Calculated properties

We ran PBEsol on trigonal Ni₃Co₄Ir (space group P3m1, No. 156) and found that its cell volume per atom is 11.1 Å³/atom. We ran r2SCAN on the (0001) surface of V2Mo2Al3 (space group R-3m) (12.3 Å film) and found that its vacuum work function is 4.38 eV. When a Gd atom occupying a Cd lattice site (GdCd) in cubic CdO (space group Fm-3m, No. 225) (1/16 substitution) is calculated with LDA+U+SOC, the average DOS within approximately ±0.4 eV of the Fermi level is 0.039 states/eV per atom, the net spin magnetisation per cell is 6.952 μB, the max. atomic spin moment m_s is 6.806 μB and the magnitude of the largest atomic orbital magnetic moment is 0.014 μB. When a (100) slab of TiAl3-type Ni₃Ta (5.4 Å thin film) is calculated with PBEsol, the γ_surf is 3.09 J/m2. We ran r2SCAN on Cu substituting for Al in PdAl (space group P213) (1 in 16) and found that its unit-cell edge length a is 4.860 Å, its mean distance between the dopant and its 7 nearest neighbours is 2.644 Å and its relative variation of the volume per atom is -0.294 %. When a (101) slab of tetragonal CuIr (space group P4/nmm, No. 129) (10.1 Å thin film) is calculated with PBEsol, the vacuum work function is 5.12 eV. We ran AM05 on a (110) slab of monoclinic AgScF₄ (space group P2₁/c, No. 14) (9.7 Å thin film) (remark: doubtful: it includes the strain energy of another functional's geometry) and found that its γ_surf is 0.41 J/m2. When a (101) slab of tetragonal In₂Rh (space group I4/mcm, No. 140) (4.3 Å thin film) is calculated with PBEsol (remark: doubtful: the cells may differ in a second way, such as a distortion that only some of them made, so their differences needn't come from the stated change), the average DOS within approximately ±0.2 eV of the Fermi level is 0.513 states/eV per atom. When a Sb atom occupying an Al lattice site (SbAl) in double perovskite TaAlSr₂O₆ (1/4 substitution) is calculated with HSE06 (remark: doubtful: it includes the strain energy of another functional's geometry), the substitutional energy is 8.06 eV. When a (100) slab of monoclinic PtTa₅ (space group C2/m, No. 12) (14.4 Å thin film) is calculated with SG4, the vacuum work function is 4.07 eV. We ran optB86b-vdW on a (10-10) slab of trigonal GaIn₂N₃ (space group P-3m1, No. 164) (11.0 Å thin film) (remark: doubtful: it includes the strain energy of another functional's geometry) and found that its γ_surf is 2.03 J/m2. We ran LAK on a neutral Ge self-interstitial (Geᵢ) in tetragonal TaZr₅Ge₄ (space group P4/m, No. 83) (30-atom cell, chemical potentials of the pure elements) (remark: doubtful: it includes the strain energy of another functional's geometry) and found that its energy of formation is 1.07 eV. We ran PBEsol on a Te atom occupying an I lattice site (TeI) (site 2 of 3) in triclinic La₆Ge₃I₅ (space group P-1, No. 2) (1/10 substitution) and found that its average DOS within approximately ±0.4 eV of the Fermi level is 0.281 states/eV per atom. When the (101) surface of Mn2NiAl3 (space group P4/mmm) (8.0 Å film) is calculated with r2SCAN, the magnetic moment is 1.06 μB per atom. When trigonal Ti₂As (space group P31m, No. 157) is calculated with r²SCAN+D3(BJ)+SOC, the average DOS within approximately ±0.4 eV of the Fermi level is 0.939 states/eV per atom. We ran PBEsol+DMFT on an ultrathin sheet of hexagonal GaNi₃Te₂ (space group P6₃/mmc, No. 194) (1 layer thick) and found that its maximum dynamically screened moment of a d shell in the paramagnetic state is 0.086 μB, its largest instantaneous d-shell magnetic moment is 0.997 μB and its ratio of the quasiparticle effective mass to the band mass is 1.317. When neutral antisite Te on the Hg sublattice (TeHg) (next to 1 Se and 3 Te) in trigonal Hg₂Cd₄SeTe₅ (space group P3m1, No. 156) (periodic cell with 36 atoms) is calculated with HSE06, the mean outward displacement of first-shell atoms from the defect site is 0.155 Å and the maximum atomic displacement in the host lattice is 0.425 Å. We ran PET-MAD-S 1.6 (machine-learned potential) on hexagonal NbScHfB₆ (space group P-6m2, No. 187) and found that its formation energy per atom is -1.00 eV per atom. When a (100) slab of orthorhombic ZnHg₂S₃ (space group Cmc2₁, No. 36) (18.1 Å thin film) is calculated with PBEsol+SOC, the ionization potential is 5.66 eV. We ran WC on a Hf atom occupying an Y lattice site (HfY) in rhombohedral CoRu₃Y₂ (space group R-3m, No. 166) (doped with 25% hafnium) and found that its average DOS within approximately ±0.4 eV of the Fermi level is 1.134 states/eV per atom, its spin polarization ratio near the Fermi energy is -16.58 %, its net spin magnetisation per cell is 1.222 μB and its max. atomic spin moment m_s is 0.820 μB. When neutral antisite W on the Mo sublattice (WMo) in orthorhombic MoW₂Ta (space group Imm2, No. 44) (36-atom cell, chemical potentials of the pure elements) is calculated with r²SCAN+SOC (remark: doubtful: it includes the strain energy of another functional's geometry), the energy of formation is 0.03 eV. When P substituting for C in Mo2BC (space group Cmcm) (1 in 8) is calculated with PBEsol, the average DOS within approximately ±0.4 eV of the Fermi level is 0.386 states/eV per atom. We ran PBEsol+D3 on monoclinic Cd₂ZnMg₃Se₃Te₃ (space group Cm, No. 8) and found that its hole effective mass (harmonic mean over directions) is 0.261 m_e and its ΔE_mix vs. R3m MgCdSeTe and R3m MgZnSeTe is -1.624 meV per atom. We ran N12 on trigonal Cr₄Mo₂V₃ (space group P-3m1, No. 164) and found that its average DOS within approximately ±0.2 eV of the Fermi level is 0.615 states/eV per atom.